HSE06 hybrid DFT run on Ba2In5P5 (001) surface (Pnma), terminated by P over In, from the bulk band edges finished: ionization potential = 4.72 eV
r2SCAN meta-GGA run on Fe3Al2Si3 (P-1), (10-1) surface, ending in FeAl over Si, from the bulk band edges finished: ionization potential = 4.27 eV
r2SCAN meta-GGA run on AuSc3O6 (1-10) surface (P-1), terminated by half a plane of O over O, from the bulk band edges finished: ionization potential = 7.16 eV
r2SCAN+U run on BiMnVO5 (010) surface (P-1), terminated by O over V, from the bulk band edges finished: ionization potential = 7.02 eV
HSE06 hybrid DFT run on ZnSiAsP (I212121), (110) surface, ending in ZnSiAs2 over ZnSiP2, from the bulk band edges finished: ionization potential = 5.63 eV
r2SCAN+rVV10 run on Cs2TlBr5 (101) surface (Pnma), terminated by 2 Br over Cs, TlBr (out of CsTlBr), Cs (out of CsTlBr), Br and 2 Br, from the bulk band edges finished: ionization potential = 5.77 eV
r2SCAN+rVV10 run on rhenium oxytetrafluoride (100) surface (C2/c), terminated by 2 F over OF, from the bulk band edges finished: ionization potential = 7.13 eV
r2SCAN+U run on CaLaCrWO6 (010) surface (Pc), terminated by 2 O over Ca, from the bulk band edges finished: ionization potential = 4.24 eV